Within anisotropic Eliashberg theory in PBEsol, tetragonal iridium zinc boride (Ir2ZnB2) (I4/mmm, No. 139) is found to have an anisotropic Eliashberg T$_{c}$ of 0.0 K.